First-principles data

Calculations on a neutral Al-on-Nb antisite in Ti2NbAl9 [I4/mmm] (48-atom cell) with v2-sregTM yield an average DOS within approximately ±0.4 eV of the Fermi level of 0.329 states/eV per atom.
With MACE-MPA-0 (machine-learned potential), we obtain for substitutional Mn on the Co site (site 2 of 3) in WCo<sub>4</sub>Al [P-3m1, no. 164] (sublattice concentration 1/24) a substitution energy of -0.26 eV.
Calculations on a sheet of MoSSe [R3m] (2 layers) with rVV10 yield a calculated minimum direct band gap of 1.432 eV.
Calculations on LaRh2NiGa4 [R-3m] with r2SCAN+rVV10 (remark: doubtful: it includes the strain energy of another functional's geometry) yield a formation energy per atom of -0.68 eV/atom.
With r²SCAN, we obtain for Y3CuPd3Ga4 [Imm2] an average DOS within approximately ±0.4 eV of the Fermi level of 0.587 states/eV per atom and an enthalpy of mixing ΔH<sub>mix</sub> from the Immm end members Y<sub>3</sub>Pd<sub>4</sub>Ga<sub>4</sub> and Y<sub>3</sub>Cu<sub>4</sub>Ga<sub>4</sub> of 7.208 meV/atom.
Calculations on CsCeS2 [R-3m] with SCAN+rVV10 yield a maximum site-projected spin moment of 0.921 μB.
Calculations on a neutral Ba vacancy (site 2 of 2) in Ba<sub>3</sub>Sc<sub>2</sub>NbO<sub>9</sub> [P-3m1, no. 164] (30 atoms per supercell, pure elements as reference) with HSE (remark: doubtful: it includes the strain energy of another functional's geometry) yield an E<sub>f</sub> of 10.84 eV.
Calculations on substitutional Ti on the Hf site (3-fold site) in Hf<sub>4</sub>SeS [P-6m2, no. 187] (sublattice concentration 1/16) with GGA-PBEsol yield a substitution energy of 0.23 eV.
With GGA-PBEsol, we obtain for the (101) Hf<sub>4</sub>SiP surface [P4/mcc, no. 124] (slab thickness = 6.0 Å) an average DOS within approximately ±0.2 eV of the Fermi level of 0.820 states/eV per atom.
Calculations on the (100) NbAu surface [Cmme, no. 67] (slab thickness = 5.4 Å) with r²SCAN yield an average DOS within approximately ±0.2 eV of the Fermi level of 0.714 states/eV per atom.
With HSE, we obtain for a neutral Se vacancy (next to 1 Pt and 2 Sn) in a sheet of Sn<sub>2</sub>PtS<sub>4</sub>Se<sub>2</sub> (27-site supercell) (remark: doubtful) an E<sub>vac</sub> − E<sub>VBM</sub> of 6.41 eV.
Calculations on the (11-20) surface of Co2NiCu [R3m] (3.7 Å film) with r²SCAN yield a magnetization M of 1.16 μB per atom.
Calculations on the (10-10) MgSc<sub>2</sub>Hf surface [R-3m, no. 166] (slab thickness = 4.6 Å) with GGA-PBEsol yield an average DOS within approximately ±0.2 eV of the Fermi level of 1.777 states/eV per atom.
With GGA-PBEsol, we obtain for a (001) film of TiPd<sub>2</sub> (~9 Å thick, outermost Pd replaced by Au) a calculated bandgap of 0.00 eV.
Calculations on Cs2LiAgTiTe4 [P2] with HSE yield a calculated bandgap of 1.91 eV.
Calculations on substitutional Cl on the Se site (site 1 of 2) in Zr<sub>6</sub>C<sub>2</sub>NSe<sub>3</sub> [C2/m, no. 12] (sublattice concentration 1/9) with GGA-PBEsol yield an average DOS within approximately ±0.4 eV of the Fermi level of 0.422 states/eV per atom.